Calculated properties

Compound, Space group, Theory, Remark, Hole mass (harmonic mean over directions) [m_e]
RbKZn2F6, Fm-3m, PBEsol, doubtful, 1.120